Computed values

Task: estimate the r2SCAN+rVV10 result for a loss peak (mostly the O-H stretch of OH bonded to Si) in the infrared difference spectrum (after less before, reacting groups only, field normal to the surface, 20 cm-1 line width) of the step Mg-O-H* + HfCl4 → Mg-O-HfCl3* + HCl (earlier: MgCp2 binds at O-H and loses Cp as CpH, then H2O replaces the grafted group's Cp with OH, releasing CpH) on hydroxylated α-cristobalite SiO<sub>2</sub>(101) (single silanols, 4.9 OH/nm²) (1.6 nm² supercell) (remark: not checked against measurements; other bonds also changed, which the equation doesn't show; the product may have lower forms).
Answer: decrease in IR intensity per cell (single-line equivalent, matched by peak height) 2.6 km/mol